formula	space group	case	functional	remark	shortest distance from Fe to its first shell of neighbours [Å]	longest distance from Fe to its first shell of neighbours [Å]
Fe3Cu5	No. 10	-	DFT (PBEsol)	doubtful	2.438	2.599
FePt2Pd6	No. 12	-	DFT (PBEsol)	-	2.684	2.726
Fe3CoMn2	No. 12	-	DFT (PBEsol)	doubtful	2.424	2.473
Ba2SrFe3O9	No. 164	sheared by +0.75% between the [11-20] and [1-100] axes	DFT (r2SCAN)	doubtful: the cell's symmetry or starting geometry may have kept it from a lower structure	1.941	1.965